- gas-phase ligand exchange SiH3N(CH3)2 + Al(CH3)3 → SiH3CH3 + Al(N(CH3)2)(CH3)2: r2SCAN-D4//ωB97X-D3(BJ) (remark: not checked against measurements) activation enthalpy at 298 K (from separated reactants, singlet path) -2.3 kJ/mol
- gas-phase reaction InMe2(NEtMe) → InMe2(NHMe) + C2H4: ωB97M-V//PBE0-D3(BJ) (remark: not checked against measurements) activation enthalpy at 298 K (one step) 262.7 kJ/mol, Gibbs energy of activation at 298 K and 1 bar (one step) 263 kJ/mol, Gibbs energy of activation at 500 K and 1 bar (one step) 263 kJ/mol, Gibbs energy of activation at 700 K and 1 bar (one step) 263 kJ/mol
- gas-phase reaction of Mo(CO)₅ with CH₄ giving the oxidative-addition product MoH(CH₃)(CO)₅: r2SCAN-D4//ωB97X-D3(BJ) (remark: the same calculation in ωB97M-V missed its lab check on activation energies) activation enthalpy at 298 K (from separated reactants, singlet path) 106.6 kJ/mol
- the gas-phase reaction AlMe2Cl + NH3 → AlMeCl(NH2) + CH4: r2SCAN-D4//PBE0-D3(BJ) (remark: not checked against measurements; the barrier from the reactants' complex may be much higher) activation enthalpy at 298 K (one step, from separated reactants) -3.3 kJ/mol
- the gas-phase reaction Si(iBu)F3 → SiHF3 + Me2C=CH2: PBE0-D3(BJ) (remark: not checked against measurements) activation enthalpy at 298 K (one step) 292.4 kJ/mol, activation entropy at 298 K and 1 bar (one step) -14 J/(mol K)
- the gas-phase reaction CH3CH2OH → C2H4 + H2O: r2SCAN+rVV10//PBE0-D3(BJ) (remark: the same calculation in ωB97M-V missed its lab check on main-group barriers) activation enthalpy at 298 K (one step) 253.1 kJ/mol
- gas-phase reaction Si(OCH3)3(CH2CH2CH3) + B(OH)(OSiH3)2 → Si(OCH3)2(CH2CH2CH3)(OB(OSiH3)2) + CH3OH, second reactant: a molecular model of boron's hydroxyl; surface modeled: silica: PW6B95-D3(BJ)//ωB97X-D3(BJ) (remark: not checked against measurements) activation enthalpy at 298 K (from separated reactants, singlet path) 82.2 kJ/mol
- the gas-phase reaction Si(CH3)3(NHSi(CH3)3) + B(OH)(OSiH3)2 → Si(CH3)3(OB(OSiH3)2) + Si(CH3)3(NH2), second reactant: a molecular model of boron's hydroxyl; surface modeled: silica: r2SCAN-D4//ωB97X-D3(BJ) (remark: not checked against measurements) activation enthalpy at 298 K (from separated reactants, singlet path) 68.3 kJ/mol
- gas-phase reaction SnH3(OiPr) → SnH2 + iPrOH: ωB97M(2)//PBE0-D3(BJ) (remark: not checked against measurements) activation enthalpy at 298 K (one step) 196.3 kJ/mol
- gas-phase oxygen atom transfer (OAT) reaction of WOCl₄ with CO forming WCl₄ and CO₂: CCSD(T)//ωB97X-D3(BJ) (remark: the same calculation in ωB97M-V missed its lab check on activation energies; a far lower saddle may exist; strong spin-orbit coupling is left out; its basis overbinds saddles with such heavy atoms, so the barrier is probably too low) activation enthalpy at 298 K (from separated reactants, triplet path) 352.0 kJ/mol
- gas-phase reaction SiH2Me2 + H2O → SiH2Me(OH) + CH4: r2SCAN-D4//PBE0-D3(BJ) (remark: not checked against measurements; the barrier from the reactants' complex may be much higher) activation enthalpy at 298 K (one step, from separated reactants) 169.4 kJ/mol
- gas-phase protolysis Ru(C2H5)Cp(CO)2 + N2H4 → Ru(NH2NH)Cp(CO)2 + C2H6: r2SCAN-D4//ωB97X-D3(BJ) (remark: the same calculation in ωB97M-V missed its lab check on activation energies) activation enthalpy at 298 K (from separated reactants, singlet path) 188.0 kJ/mol
- gas-phase oxidative addition Pt(CH3)2(cod) + NH3 → PtH(CH3)2(NH2)(cod), cod: 1,5-cyclooctadiene: ωB97M-V//ωB97X-D3(BJ) (remark: this method missed its lab check on activation energies) activation enthalpy at 298 K (from separated reactants, singlet path) 198.0 kJ/mol
- gas-phase reaction GeH3(OMe) → GeH2 + MeOH: ωB97M-V//PBE0-D3(BJ) (remark: not checked against measurements) activation enthalpy at 298 K (one step) 233.5 kJ/mol, Gibbs energy of activation at 298 K and 1 bar (one step) 232 kJ/mol, Gibbs energy of activation at 500 K and 1 bar (one step) 232 kJ/mol, Gibbs energy of activation at 700 K and 1 bar (one step) 231 kJ/mol
- the gas-phase reaction InH2(NEt2) → InH2(NHEt) + C2H4: r2SCAN-D4//PBE0-D3(BJ) (remark: not checked against measurements) activation enthalpy at 298 K (one step) 253.0 kJ/mol
- gas-phase reaction ZnCl(StBu) → ZnCl(SH) + Me2C=CH2: ωB97M-V//PBE0-D3(BJ) (remark: not checked against measurements) activation enthalpy at 298 K (one step) 222.3 kJ/mol, Gibbs energy of activation at 298 K and 1 bar (one step) 215 kJ/mol, Gibbs energy of activation at 500 K and 1 bar (one step) 210 kJ/mol, Gibbs energy of activation at 700 K and 1 bar (one step) 206 kJ/mol